tetragonal HfO4Ti (No. 109) (uniaxial strain ∥ [001]: +1.2%) was studied in PET-OMat-S+D3(BJ) (machine-learned potential) (remark: without LO-TO splitting), where its highest phonon wavenumber at q = 0 (without LO–TO splitting) equals 798 cm-1. Within DFT (r2SCAN), orthorhombic AlInN2 (No. 31) (remark: without LO-TO splitting) is found to have a highest phonon wavenumber at q = 0 (without LO–TO splitting) of 741 cm-1. Within hybrid DFT (HSE06), hexagonal KSe (No. 194) (remark: without LO-TO splitting) is found to have a highest phonon wavenumber at q = 0 (without LO–TO splitting) of 266 cm-1. Within PET-OMat-S (machine-learned potential), monoclinic Al2InN4Sc (No. 12) (remark: without LO-TO splitting) is found to have a highest phonon wavenumber at q = 0 (without LO–TO splitting) of 631 cm-1. GeGa2Te4 (R-3m) was studied in DFT (LDA) (remark: without LO-TO splitting), where its highest phonon wavenumber at q = 0 (without LO–TO splitting) equals 187 cm-1. Within DFT (PBEsol), tetragonal Cu2O2ScTe2Y (No. 99) (with the lattice vectors of YScCu2O2Se2) (remark: without LO-TO splitting) is found to have a highest phonon wavenumber at q = 0 (without LO–TO splitting) of 552 cm-1. tetragonal Ba3Lu2S6 (No. 139) was studied in DFT (PBEsol) (remark: without LO-TO splitting), where its highest phonon wavenumber at q = 0 (without LO–TO splitting) equals 360 cm-1. orthorhombic Al2GaN3 (No. 36) was studied in DFT (PBEsol) (remark: without LO-TO splitting), where its highest phonon wavenumber at q = 0 (without LO–TO splitting) equals 721 cm-1. Within PET-OMat-S (machine-learned potential), tetragonal Ag4AlInSc6 (No. 139) (remark: without LO-TO splitting) is found to have a highest phonon wavenumber at q = 0 (without LO–TO splitting) of 267 cm-1. Within MACE-MPA-0 (machine-learned potential), cubic O8SiSn6 (No. 216) (remark: without LO-TO splitting) is found to have a highest phonon wavenumber at q = 0 (without LO–TO splitting) of 763 cm-1. hexagonal O2RbSc (No. 194) was studied in DFT (LDA) (remark: without LO-TO splitting), where its highest phonon wavenumber at q = 0 (without LO–TO splitting) equals 600 cm-1. Within HSE06+D3, monoclinic Se2Te (No. 5) (uniaxial strain ∥ [010]: -0.8%) (remark: without LO-TO splitting) is found to have a highest phonon wavenumber at q = 0 (without LO–TO splitting) of 238 cm-1. Within HISS, orthorhombic BaO6Pb2Sr (No. 44) (remark: without LO-TO splitting) is found to have a highest phonon wavenumber at q = 0 (without LO–TO splitting) of 706 cm-1. tetragonal Mg2SeTe (No. 122) (biaxial ε_∥ = -2.4%, (001) plane) was studied in DFT (r2SCAN) (remark: without LO-TO splitting), where its highest phonon wavenumber at q = 0 (without LO–TO splitting) equals 318 cm-1. Within PET-MAD-S 1.6 (machine-learned potential), hexagonal CuLiZn2 (No. 194) (remark: without LO-TO splitting) is found to have a highest phonon wavenumber at q = 0 (without LO–TO splitting) of 407 cm-1. SrHg3Ga (I4mm) (-0.75% uniaxial strain along [100]) was studied in DFT (r2SCAN) (remark: without LO-TO splitting), where its highest phonon wavenumber at q = 0 (without LO–TO splitting) equals 173 cm-1.